Computed values

compound & symmetry & case & theory & remark & result \\
\hline
α-cristobalite SiO2(101) with 4.9 single silanols per nm² & - & gain peak (mostly the O-H stretch of hydrogen-bonded OH bonded to Si; the higher in wavenumber of 2 such) in the infrared difference spectrum (after less before, reacting groups only, field normal to the surface, 20 cm-1 line width) of the step O-MoCl4* + H2O → O-MoCl3(OH)* + HCl (earlier: MoCl5 binds at O-H and loses Cl as HCl), 1.6 nm² cell & r²SCAN+rVV10 & not checked against measurements; the product may have lower forms & IR intensity increase ΔI per cell, as one line of the same peak height 110 km/mol \\
diffusion of the interstitial C along the coincidence interface of tetragonal MoSi2(110) with Ti-terminated TiN(111) & - & periodic interface cell with 4:9 surface cells, 0.1° between the lattices, TiN strain 0.9% × 0.6% & DFT (r2SCAN) & this method missed its lab check; an idealized interface & Em along [-111] 2.22 eV; in-plane hopping barrier perpendicular to [-111] 2.22 eV; minimum migration barrier over directions, relative to the bulk value 1.70 eV; migration barrier in the easiest direction minus the bulk's, plus the segregation energy -1.98 eV \\
P21/c monoclinic phase of HfO2 with Y dopants on 3.12% of cation sites and P co-dopants on 3.12% & - & relaxed lattice parameters and positions (zero stress), one Hf30YPO64 SQS, no configurational averaging & DFT (LDA) & not checked against measurements & shortest cell edge in the pseudocubic setting 5.066 Å; intermediate edge length of the pseudocubic cell 5.133 Å; long-axis lattice parameter of the pseudocubic cell 5.268 Å \\
interstitial H near the interface of amorphous ZrO2 on amorphous Al2O3 & - & 0.3 Å into the amorphous Al2O3 from interface 2, bonded to 1 O at charge +1, bonded to 2 Zr at charge -1 & DFT (r2SCAN) & one site in one model; its depth differs with its charge; the same calculation in HSE06 missed its lab check & ε(+1/-1) − E_VBM, a-ZrO2 2.83 eV \\
one NO molecule on isolated monolayer h-BN perforated by a ten-atom, two-ring pore with 8 edge atoms each passivated by one H & - & inequivalent top and bottom sides of the relaxed defect, top assigned to one of them by convention & RPBE-D3(0) on r²SCAN+rVV10 geometries & r2SCAN+rVV10 missed its lab check on the few such cases measured & adsorption energy (in its physisorption well on the way out below, negative if bound) -0.139 eV; adsorption energy (in its physisorption well on the upper side on the way in, negative if bound) -0.159 eV \\
N segregated at the Σ5 (310)[001] symmetric tilt grain boundary in fcc Au & - & 0.54 nm² per solute atom & RPBE & only its sign in r2SCAN was checked against measurements & free-surface minus interface segregation energy per solute atom (Rice-Wang, negative = embrittling), with the most stable site on either fracture surface -0.63 eV \\
indium zinc oxide (amorphous, 1 In per 3 Zn) & - & Zn atom (bonded to 4 O; 2.50 Å from the defect) at an O vacancy with one H 3.5 Å away (charge -1; as H on metal; the missing O was bonded to 1 In and 3 Zn; the metals nearest to the vacant site are Zn at 1.5 Å, Zn at 2.0 Å, Zn at 2.1 Å, In at 2.1 Å and In at 3.5 Å) & DFT (r2SCAN) & not checked against measurements; a learned potential made the glass; it may ionize in a larger cell; metals trap two of the electrons, and in HSE06 such forms are almost never as stable as charge +1; without the cell's charged background, about 0.2 eV higher per unit of positive charge; with the core hole its sign may differ & initial-state zinc 1s core-electron binding energy minus its mean value in the film without defects -0.04 eV; initial-state Zn 1s core-level binding energy shift relative to the same atom in the defect-free structure -0.09 eV \\
m-zirconium dioxide & - & gold atom occupying a zirconium lattice site (AuZr), charge 0, spin 1/2, about C1 symmetry, nucleus: Zr with 7 O at 2.06 to 2.25 Å, 4.77 Å from the atom with the most spin & r²SCAN on HSE06 geometries & this charge is never the stable one; the isotropic part lacks core polarization; in a test radical the isotropic part was over 25% off the all-electron value & Zr-91 spin-dipolar hyperfine constant A_dip (A∥ = A_iso + 2A_dip) -0.58 MHz \\
amorphous Ga-Zn oxide (Ga:Zn = 5:1) & - & O atom (bonded to 1 Ga and 2 Zn; 2.73 Å from the defect) at interstitial H (charge -1; as H on metal; nearest metals Ga at 1.6 Å, Zn at 2.0 Å, Ga at 3.1 Å, Zn at 3.1 Å and Zn at 3.2 Å) & DFT (r2SCAN) & such values missed their lab check; a learned potential made the glass; usually not the lowest form at this charge; includes a lasting rearrangement of the glass & ¹⁷O quadrupolar coupling constant C_Q 5.55 MHz; asymmetry parameter of the nuclear quadrupole interaction 0.29 \\
amorphous In-Ga-Zn oxide (In:Ga:Zn = 2:3:1) & - & O atom (bonded to 2 In and 1 Ga; 2.94 Å from the defect) at interstitial H (charge -1; as a hydroxyl; nearest metals Ga at 2.3 Å, Ga at 2.4 Å, In at 2.7 Å, In at 2.8 Å and In at 3.0 Å) & LAK on r²SCAN geometries & such values missed their lab check; a learned potential made the glass; metals trap two of the electrons, and in HSE06 such forms are almost never as stable as charge +1; includes a lasting rearrangement of the glass & ¹⁷O quadrupolar coupling constant C_Q -3.18 MHz \\
amorphous In-Zn oxide (In:Zn = 2:1) & - & O atom (bonded to 2 In and 2 Zn; 2.60 Å from the defect) at interstitial H (charge -1; as a hydroxyl; nearest metals Zn at 2.5 Å, Zn at 2.7 Å, In at 2.7 Å, In at 3.0 Å and In at 3.0 Å) & LAK on r²SCAN geometries & such values missed their lab check; a learned potential made the glass; the structure isn't a minimum in HSE06; it may ionize in a larger cell; metals trap two of the electrons, and in HSE06 such forms are almost never as stable as charge +1; includes a lasting rearrangement of the glass & ¹⁷O quadrupolar coupling constant C_Q -1.60 MHz \\
N(Ga)2(Al) dangling-bond defect near the interfaces of Si3N4 with the polar faces of Al0.25Ga0.75N & - & 0.9 Å into the Al0.25Ga0.75N from interface 2, the N face, (000-1), of Al0.25Ga0.75N against Si3N4, total charge 0, reaction: N-H + H′2 → N-H′ + HH′ & DFT (r2SCAN) & one path at one site in one model; not checked against measurements & initial-state energy EIS referenced to the isolated neutral passivated dangling bond and H2(g) 0.14 eV; transition state (TS) energy with the non-interacting neutral passivated defect and H2 gas molecule as the reference 2.22 eV; final-state energy EFS measured from the neutral passivated site and gas-phase H2 at infinite separation 0.14 eV \\
Ge-Si bond breaking by OH⁻(aq) in SiGe modeled as a Ge(SiH3)(OH)2-SiH3 cluster & - & extra explicit waters: 2, etchant: 1 M, mechanism: associative & r²SCAN-D4/SMD//B3LYP-D4 & this method missed its lab check; the change with temperature is unreliable; ωB97M-V's barriers for Ge and SiGe are far above those from measured etch rates & log10 of the reaction rate per bond in 1/s from the Eyring equation at 80 °C with 1 M etchant 2.8 \\
Si3H8(ads) → SiH3SiH2SiH2(ads) + H(ads) on Si-terminated tetragonal WSi2(112), CH3-precovered at 4.8 nm⁻² & - & slab cell with a surface area of 1.24 nm² & harmonic transition-state theory on r²SCAN+rVV10//rev-vdW-DF2 & the same calculation in rev-vdW-DF2 missed its lab check on clean surfaces' barriers & log10 of the forward rate coefficient in s⁻¹ at 200 °C 3.3; log10 of the forward rate coefficient in s⁻¹ at 300 °C 4.7; log10 of the forward rate coefficient in s⁻¹ at 400 °C 5.7; 300 °C reverse rate constant per site at unit coverages, log10(k/s⁻¹) 5.1; log10(sr) at 300 °C, with sr the reactive sticking coefficient without blocking by the layer -9.3 \\
silicon vacancy (V_Si) in the vicinity of the Si(001)-Si4O5N2 interface & - & depth in Si = 3.4 Å, relative to interface 1 & hybrid DFT (HSE06) & one site in one model; one charge is only metastable; a nearby site is lower; a lower state of another sort isn't counted; this method missed its lab check & E(+2/+1) − EV, with EV of Si -0.14 eV \\
indium gallium oxide (amorphous, 1 In per 5 Ga) & - & O atom (bonded to 1 In and 2 Ga at 1.88 to 2.07 Å), defect-free, melt-quenched sample 8 & HSE06 on r²SCAN geometries & such values missed their lab check; a learned potential made the glass & ¹⁷O quadrupolar coupling constant C_Q 4.22 MHz \\
clean AlN(10-10) slab & - & C atom (in C5H2F5O2; bonded to 3 F and C) of reacted hexafluoroacetylacetone (enol) (split into C5H2F5O2 (on Al and N) and F (on Al)), θ = 1.08 nm⁻² & HSE06 ΔSCF on r²SCAN+rVV10 geometries & not checked against measurements; other products may be lower; less sure, as electrons probably drifted into a level that the hole pulls down & C 1s core-level shift with respect to the C atom of gaseous hexafluoroacetylacetone that is bonded to 3 F and C and lies 1.34, 1.34, 1.34 and 1.52 Å from its heavy neighbours -1.70 eV \\
bare Mo(110) & - & ordered monolayer of the sulfonic acid C6H6O3S (R-SO3H → RSO3* + ½ H2, R = phenyl), 4.09 molecules per nm², 2 per cell & BEEF-vdW on rev-vdW-DF2 geometries & this kind of calculation missed its lab check; such changes were mostly too negative & work function shift ΔΦ on coating -2.64 eV \\
rock-salt GaN co-doped with 12.5 at.% Zn and 12.5 at.% Ge (cation basis) & - & relaxed lattice parameters and positions (zero stress), one Ga36Zn6Ge6N48 SQS, no configurational averaging & r²SCAN+rVV10 & not checked against measurements & unit-cell dimension a 4.218 Å \\
indium phosphide (InP) & P6_3mc & wurtzite phase, under uniaxial tensile stress in the [10-10] direction & DFT (r2SCAN) & - & initial modulus of elasticity 93 GPa \\
fluorinated beta-Ga2O3(010), 11.6 F/nm² & - & ligand transfer F* + SiH2Cl2 → Cl* + SiH2FCl, which hands Cl to a top Ga atom (originally bonded to 3 F and 2 O), 1.37 nm² slab cell & r²SCAN+rVV10 & not checked against measurements; the surface is metastable, as it has a lower form & relative energy of the most stable bound configuration found, referenced to the separated reactants -1.74 eV \\
a single Ag adatom at a B step (with a triangular microfacet) of Rh(111) & - & - & DFT (PBEsol) & the same calculation in r2SCAN+rVV10 missed its lab check on barriers & Ed on the upper terrace (hop mechanism) 0.095 eV; edge-diffusion activation barrier at the lower step edge (hop mechanism) 0.460 eV; downhill hopping barrier across the step, from the upper edge 0.495 eV; Ehrlich-Schwoebel (ES) barrier, hopping mechanism, as descent saddle minus terrace saddle 0.425 eV; exchange barrier for interlayer transport down the step, measured from the upper-edge site 0.941 eV; Ehrlich-Schwoebel (ES) barrier, exchange mechanism, as descent saddle minus terrace saddle 0.871 eV \\
breaking of the Si-N bond by HF2⁻(aq) in SiN_x modeled as the cluster SiF3-N(SiH3)2 & - & extra explicit waters: 6, etchant: 1 M, mechanism: associative & PBE0-D3(BJ)/SMD//B3LYP-D4 & this method missed its lab check; rough, as its top isn't a saddle; ωB97M-V's Si-N barriers are far below those from measured etch rates & free energy of activation ΔG_act (25 °C, max. rise from reactants or any prior minimum) 40.5 kJ/mol; log10 of the reaction rate per bond in 1/s from the Eyring equation at 25 °C with 1 M etchant 5.7 \\
the reaction CH2* → CH* + H* on Sc/Si-terminated ScSi(010) (axes c < a < b) & - & - & optB88-vdW//rev-vdW-DF2 & the same calculation in rev-vdW-DF2 missed its lab check & energy barrier for the surface reaction from the adsorbed initial state 0.93 eV \\